{"compound": "SeOBrCl₃", "space_group": "P1", "method": "optB86b-vdW", "E_form [eV atom⁻¹]": -0.43}
{"compound": "RaLiSF", "space_group": "P4/nmm", "method": "HSE06 hybrid DFT", "E_form [eV atom⁻¹]": -2.56}